Computed values

the orthorhombic FeAl$_{3}$Si$_{2}$(110)/cubic CuI(110) interface, fit 2 was studied in r2SCAN+rVV10, where its shortest interatomic distance across the interface equals 2.36 Å and its interface dipole equals -0.618 eV. tetragonal MgF$_{2}$(100) on orthorhombic PbZrO$_{3}$(011) was studied in r2SCAN+rVV10 with HSE06 band edges, where its valence band offset E$_{v}$(MgF$_{2}$) − E$_{v}$(PbZrO$_{3}$) equals -4.30 eV and its conduction band offset E$_{c}$(MgF$_{2}$) − E$_{c}$(PbZrO$_{3}$) equals 1.80 eV. monolayer WSe2 on RhTe2 was studied in r2SCAN+rVV10 with HSE06 band edges (remark: this method failed a lab check: a barrier's change between two contacts, against spectra), where its Schottky barrier Φ$_{n}$ equals 1.26 eV and its Schottky barrier Φ$_{p}$ equals 0.489 eV. ZrTaB$_{4}$ (space group P6/mmm, no. 191) (partner: Cu(111), face: (0 0 1)) was studied in r2SCAN+rVV10, where its DFT (r2SCAN+rVV10) work of adhesion to the copper (111) surface equals 4.14 J/m².